Calculated properties

Task: estimate the VASP (PBEsol, Makov-Payne) result for threefold vacancy beside Ti in HfO2 at Δμ(O) = −1 eV.
Answer: trap depth of the first electron 1.45 eV, optical depth of the first trapped electron 2.40 eV, U_eff 0.344 eV and binding energy E_b 0.485 eV